First-principles data

HSE06 gives In2Ga3P4As (R3m) a calculated band gap of 1.03 eV.
r2SCAN gives ErInCu4 (F-43m) (on the lattice of ErAuCu4) a magnetic moment of 0.50 μB/atom.
PBEsol gives InGaAl2Sb2As2 (Cm) (+2.4% uniaxial strain along [010]) (remark: without LO-TO splitting) a highest zone-center phonon of 331 cm-1.
WC predicts that VPdPt2 (P4/mmm) has a magnetic moment of 0.31 μB/atom.
r2SCAN gives Ta8MnMo (P-1) (remark: without LO-TO splitting) a highest zone-center phonon of 248 cm-1.
r2SCAN predicts that ScLaRu2Sn2 (P4mm) has a resistivity times mean free path, ρλ (along c) of 40.01 10⁻¹⁶ Ω m².
B1WC predicts that HgGaBr4 (P-1) (at 6 GPa) has a calculated smallest direct gap of 3.353 eV.
HSE06 predicts that In4AlP4As (Imm2) (+3% biaxial strain in the (010) plane, other dimensions held) has a calculated band gap of 1.13 eV.
r2SCAN gives In7AlP8 (F-43m) an electron effective mass of 0.10 m_e.
EAM (force field) predicts that PtAu4 (I4/m) (-1.5% biaxial strain in the (100) plane) has a lowest optical phonon at the zone centre (negative if imaginary) of 36.64 cm⁻¹.
r2SCAN gives MgNiSi (P4/nmm) (remark: without LO-TO splitting) a highest zone-center phonon of 352 cm-1.
PBEsol predicts that ZnInGe (P4/nmm) has a calculated band gap of 0.00 eV.
PBEsol+U gives ZrMn2O6 (P-31m) (remark: not the ground state) a largest spin moment on one atom of 3.014 μB.
PET-OMat-S+D3(BJ) (machine-learned potential) gives K2Li2MgZnTe4 (Cm) a shear modulus (Hill average) of 14.56 GPa, a Young's modulus (Hill average) of 36.64 GPa, a highest zone-centre vibration of the computed cell of 354.8 cm⁻¹, an energy of mixing from KLiZnTe2 and KLiMgTe2 in the P3m1 structure of 2.464 meV/atom, a Poisson's ratio (Hill average) of 0.259 and a longitudinal speed of sound in a polycrystal of 3.374 km/s.
PET-OMAD-S (machine-learned potential) gives W2B (I4/mcm) (+3% uniaxial strain along [100]) (remark: without LO-TO splitting) a highest zone-center phonon of 550 cm-1.
PBEsol predicts that Mg2CuInSe4 (I-42m) has an elastic Debye temperature of 227.5 K.